Calculated properties

formula	space group	case	method	remark	result
HCl* dissociation to Cl* + H* on Al-terminated ZrAl3(110) (D0₂₃ structure)	-	-	harmonic transition-state theory on optB88-vdW//rev-vdW-DF2	the same calculation in rev-vdW-DF2 missed its lab check on barriers	log10 of the forward rate constant in s⁻¹ (200 °C) 11.5; log10 of the forward rate constant in s⁻¹ (300 °C) 11.5; log10 of the forward rate constant in s⁻¹ (400 °C) 11.5; log10 of the backward rate constant in s⁻¹ (300 °C, per site at unit coverages) -3.5; log10 of the reaction probability per collision from the gas (300 °C) -0.3
α-cristobalite SiO2(101) with 4.9 single silanols per nm²	-	C atom (in C4H9O2Sb; bonded to H, O and C) of the adsorbed product of the step O-Sb(OEt)2* + H → O-Sb(OEt)(OCHMe)* + H2 (earlier: Sb(OEt)3 binds at O-H and loses OEt as EtOH), coverage 0.61 per nm²	r2SCAN ΔSCF on r2SCAN+rVV10 geometries	not checked against measurements; the product may have lower forms; less sure, as electrons probably drifted into a level that the hole pulls down; about the mean of a spin-split line	core-level C 1s binding-energy shift (relative to C bonded to 2 H, O and C in gaseous Sb(OEt)3) -0.66 eV; final-state (screening) part of the C 1s shift (relative to C bonded to 2 H, O and C in gaseous Sb(OEt)3) -0.66 eV
amorphous In2O3	-	O atom (bonded to 4 In; 2.79 Å from the defect) at an O vacancy (charge 0; the missing O was bonded to 4 In; nearest metals In at 1.7 Å, In at 2.0 Å, In at 2.3 Å, In at 2.7 Å and In at 3.4 Å)	LAK on r2SCAN geometries	such values missed their lab check; a learned potential made the glass	quadrupole coupling C_Q of ¹⁷O -1.09 MHz
oxygen vacancy in amorphous SnO2	-	mean over sites, EF = E_CBM, vs. ½O2	HISS	a learned potential made the glass; not checked against measurements	formation energy (charge +2) 2.63 eV
Ga2O3 in the amorphous state	-	Ga atom (bonded to 5 O; 3.67 Å from the defect) at an O vacancy (charge 0; the missing O was bonded to 3 Ga; nearest metals Ga at 1.4 Å, Ga at 1.6 Å, Ga at 2.3 Å, Ga at 3.1 Å and Ga at 3.6 Å)	r2SCAN	not checked against measurements; a learned potential made the glass; with the core hole its sign may differ	initial-state Ga 1s binding-energy shift (relative to its element's mean in the defect-free film) -0.32 eV; initial-state Ga 1s binding-energy shift (relative to the same atom without the defect) 0.02 eV
aqueous-phase [GeF2(H2O)]	-	singlet, trigonal-pyramidal structure	B3LYP-D4/C-PCM with no outer waters	-	O-H bond length of the most positive H 0.975 Å; zero-point energy 72.9 kJ/mol; coordination number of Ge 3
cristobalite-like GeSe2	I-42d	interstitial Li	r2SCAN+rVV10	this charge state isn't settled	Bader charge of the Li atom (defect charge -1) 0.88 e
single Sn adatom on the Ir(111) surface	-	-	transition-state theory on r2SCAN+rVV10	this method missed its lab check on barriers; only a scale, as the barrier is under 3 kT	rate per path of hopping in the easiest direction (400 °C) 1.4e+11 s⁻¹